{"compound": "W_2 cluster on NH₂/H-terminated Si(100)-(2×1) (one NH₂ and one H per dimer, all NH₂ on the same side of the dimer row)", "system": "putative ground state, reactive adsorption included", "method": "r2SCAN+rVV10", "remark": "this method missed its lab check; may include a change of the surface itself; an atom lies within the surface; it reacts with the surface, and a lower structure may well be missing", "formation energy per metal atom (reference: bulk metal) [eV]": 3.10, "energy released per atom on forming the adsorbed cluster from free gas-phase atoms (positive if exothermic) [eV]": 5.26}
{"compound": "3-atom Ag nucleus on a substrate-free MoS₂ monolayer with one S vacancy for every 16 top S sites", "system": "most stable configuration found, no reaction with the surface", "method": "r2SCAN+rVV10", "remark": "this method missed its lab check", "formation energy per metal atom (reference: bulk metal) [eV]": 0.98, "energy released per atom on forming the adsorbed cluster from free gas-phase atoms (positive if exothermic) [eV]": 2.19}
{"compound": "3-atom Rh cluster on chlorinated monoclinic HfO2(-111), with 2.3 terminal Cl and 6.9 bridging Cl per nm²", "system": "putative ground state, reactive adsorption included", "method": "rev-vdW-DF2", "remark": "the same calculation in r2SCAN+rVV10 missed its lab check; an atom lies within the surface; it reacts with the surface, and a lower structure may well be missing", "formation energy per metal atom (reference: bulk metal) [eV]": 1.67, "energy released per atom on forming the adsorbed cluster from free gas-phase atoms (positive if exothermic) [eV]": 4.44}
{"compound": "a 2-atom Mo cluster on monolayer 1T-PtSe2", "system": "lowest form found, unreacted with the surface", "method": "DFT (PBEsol)", "remark": "the same calculation in r2SCAN+rVV10 missed its lab check; rests on an intact structure that is metastable against reacting with the surface", "formation energy per metal atom (reference: bulk metal) [eV]": 3.71, "energy released per atom on forming the adsorbed cluster from free gas-phase atoms (positive if exothermic) [eV]": 3.40}
{"compound": "3-atom Co cluster on Ru(0001), with a full layer of H in fcc hollows", "system": "putative ground state, reactive adsorption included", "method": "r2SCAN+rVV10", "remark": "this method missed its lab check; it reacts with the surface, and a lower structure may well be missing; the reference is hcp Co, though this method puts fcc lower", "formation energy per metal atom (reference: bulk metal) [eV]": 0.95}
{"compound": "Ag_6 cluster on the clean Ti-terminated TiN(111) surface", "system": "most stable configuration found, no reaction with the surface", "method": "r2SCAN+rVV10", "remark": "this method missed its lab check; a larger cell may hold a lower, longer shape; the slab's magnetism may be an artefact", "formation energy per metal atom (reference: bulk metal) [eV]": -0.25, "energy released per atom on forming the adsorbed cluster from free gas-phase atoms (positive if exothermic) [eV]": 3.43, "splitting energy into 4-atom + 2-atom adsorbed clusters [eV]": 0.39, "splitting energy into 3-atom + 3-atom adsorbed clusters [eV]": 0.31}
{"compound": "cluster of 6 Ni atoms on α-cristobalite SiO₂(101) with 4.9 surface F per nm²", "system": "most stable configuration found, no reaction with the surface", "method": "rev-vdW-DF2", "remark": "the same calculation in r2SCAN+rVV10 missed its lab check; rests on an intact structure that is metastable against reacting with the surface", "formation energy per metal atom (reference: bulk metal) [eV]": 2.23, "splitting energy into 4-atom + 2-atom adsorbed clusters [eV]": 2.92, "splitting energy into 3-atom + 3-atom adsorbed clusters [eV]": 3.03}
{"compound": "Co_4 cluster adsorbed on Ir(111)", "system": "most stable configuration found, no reaction with the surface", "method": "r2SCAN+rVV10", "remark": "this method missed its lab check; the reference is hcp Co, though this method puts fcc lower", "formation energy per metal atom (reference: bulk metal) [eV]": 0.56}
{"compound": "a 2-atom Co cluster on Si0.5Ge0.5(100)-(2×1), with one H on each dimer atom", "system": "lowest form found, including any reaction with the surface", "method": "rev-vdW-DF2", "remark": "the same calculation in r2SCAN+rVV10 missed its lab check; it reacts with the surface, and a lower structure may well be missing", "formation energy per metal atom (reference: bulk metal) [eV]": 1.26, "energy released per atom on forming the adsorbed cluster from free gas-phase atoms (positive if exothermic) [eV]": 3.91}
{"compound": "3-atom Rh cluster on bare C54-TiSi2(001)", "system": "putative ground state, reactive adsorption included", "method": "DFT (PBEsol)", "remark": "the same calculation in r2SCAN+rVV10 missed its lab check; it reacts with the surface, and a lower structure may well be missing; the thin slab distorts; the surface is metastable, as it has a lower form", "formation energy per metal atom (reference: bulk metal) [eV]": -0.67, "energy released per atom on forming the adsorbed cluster from free gas-phase atoms (positive if exothermic) [eV]": 7.34}
{"compound": "Ir cluster of 5 atoms on β-Si₃N₄(10-10) carrying 4.5 NH₂/nm² and 4.5 NH/nm²", "system": "most stable configuration found, no reaction with the surface", "method": "r2SCAN+rVV10", "remark": "this method missed its lab check; may include a change of the surface itself; rests on an intact structure that is metastable against reacting with the surface", "formation energy per metal atom (reference: bulk metal) [eV]": 2.92, "energy released per atom on forming the adsorbed cluster from free gas-phase atoms (positive if exothermic) [eV]": 4.66, "splitting energy into 3-atom + 2-atom adsorbed clusters [eV]": 3.91}
{"compound": "Mo5 cluster adsorbed on monolayer MoTe₂", "system": "most stable configuration found, no reaction with the surface", "method": "r2SCAN+rVV10", "remark": "this method missed its lab check", "formation energy per metal atom (reference: bulk metal) [eV]": 2.96, "energy released per atom on forming the adsorbed cluster from free gas-phase atoms (positive if exothermic) [eV]": 3.03}
{"compound": "4-atom molybdenum nucleus on the clean RuO₂(110) surface", "system": "most stable configuration found, no reaction with the surface", "method": "DFT (PBEsol)", "remark": "the same calculation in r2SCAN+rVV10 missed its lab check; rests on an intact structure that is metastable against reacting with the surface; the slab's magnetism may be an artefact; the flat form isn't level", "formation energy per metal atom (reference: bulk metal) [eV]": 0.91, "energy released per atom on forming the adsorbed cluster from free gas-phase atoms (positive if exothermic) [eV]": 6.21}